Simulation summary

compound, symmetry, system, functional, remark, isotropic hyperfine parameter a for ¹⁹⁷Au [MHz], gold-197 anisotropic hf parameter b (A∥ = a + 2b) [MHz]
diamond cubic Si, Fd-3m, "Au on Si's site next to interstitial C, charge 0, spin 3/2, about Cs symmetry, nucleus: Au with 5 Si at 2.48 to 2.64 Å, part of the defect, 3.57 Å from the atom with the most spin", r²SCAN on HSE06 geometries, "transition-metal guests' couplings missed their lab check; a state with opposed spins is lower; the ground state is unsure; the orbital term is left out, and may be large", -14.3, -5.43